Computed values

MACE-MPA-0 (machine-learned potential) predicts that tetragonal Y5SbBi4 (space group I4/m, #87) (remark: without LO-TO splitting) has a maximum zone-center phonon frequency (no LO-TO splitting) of 144 cm-1.
PET-MAD-S 1.6 (machine-learned potential) gives orthorhombic Ga3Al4As6Sb (space group Imm2, #44) (remark: without LO-TO splitting) a maximum zone-center phonon frequency (no LO-TO splitting) of 384 cm-1.
LDA gives trigonal SrCd2As2 (strontium cadmium arsenide) (space group P-3m1, #164) (+1.6% uniaxial strain along [0001]) (remark: without LO-TO splitting) a maximum zone-center phonon frequency (no LO-TO splitting) of 182 cm-1.
EAM (force field) predicts that rhombohedral intermetallic FeCoPd5 (space group R3m, #160) (remark: without LO-TO splitting) has a maximum zone-center phonon frequency (no LO-TO splitting) of 251 cm-1.
PET-OMAD-S (machine-learned potential) predicts that monoclinic ScAsS2 (space group C2/c, #15) (remark: without LO-TO splitting) has a maximum zone-center phonon frequency (no LO-TO splitting) of 351 cm-1.
PBEsol gives Cd3SSeTe (space group Imm2) (remark: without LO-TO splitting) a maximum zone-center phonon frequency (no LO-TO splitting) of 247 cm-1.
PET-OMat-S (machine-learned potential) predicts that trigonal Ga3TiSn2N2 (gallium titanium tin nitride) (space group P3m1, #156) (remark: without LO-TO splitting) has a maximum zone-center phonon frequency (no LO-TO splitting) of 706 cm-1.
EAM (force field) predicts that tetragonal intermetallic Co5NiCu (space group I4mm, #107) (remark: without LO-TO splitting) has a maximum zone-center phonon frequency (no LO-TO splitting) of 308 cm-1.
SevenNet-0 (machine-learned potential) gives Co8RhIr (space group P3m1) (remark: without LO-TO splitting) a maximum zone-center phonon frequency (no LO-TO splitting) of 322 cm-1.
PBEsol predicts that tetragonal intermetallic Ta3Ag2 (space group I4/mmm, #139) (remark: without LO-TO splitting) has a maximum zone-center phonon frequency (no LO-TO splitting) of 183 cm-1.
PBEsol predicts that orthorhombic InPbI3 (indium lead iodide) (space group Cmcm, #63) (remark: without LO-TO splitting) has a maximum zone-center phonon frequency (no LO-TO splitting) of 106 cm-1.
PET-MAD-S 1.6 (machine-learned potential) predicts that hexagonal Zr6CuP2 (zirconium copper phosphide) (space group P-62m, #189) (remark: without LO-TO splitting) has a maximum zone-center phonon frequency (no LO-TO splitting) of 299 cm-1.
PET-OMAD-S (machine-learned potential) gives tetragonal intermetallic Ta4AlSn (space group I422, #97) (remark: without LO-TO splitting) a maximum zone-center phonon frequency (no LO-TO splitting) of 424 cm-1.
PET-OMat-S (machine-learned potential) gives trigonal BaCaAg2As2 (barium calcium silver arsenide) (space group P-3m1, #164) (remark: without LO-TO splitting) a maximum zone-center phonon frequency (no LO-TO splitting) of 184 cm-1.
MACE-MPA-0 (machine-learned potential) gives tetragonal intermetallic Mn2NiSn (space group P4/mmm, #123) (remark: without LO-TO splitting) a maximum zone-center phonon frequency (no LO-TO splitting) of 241 cm-1.
PET-MAD-S 1.6+D3(BJ) (machine-learned potential) predicts that tetragonal In7NP6 (space group I-4m2, #119) (remark: without LO-TO splitting) has a maximum zone-center phonon frequency (no LO-TO splitting) of 427 cm-1.